r2SCAN predicts that fcc Rh Σ7 (321)[-111] symmetrical tilt boundary containing Mo (solute at its minimum-energy site, area per solute 0.81 nm²) has a solute-to-nearest-Rh distance for the Mo solute of 2.58 Å, a net atomic charge of the Mo solute (Bader) of 1.08 e and a Voronoi atomic volume of segregated Mo of 13.3 Å3.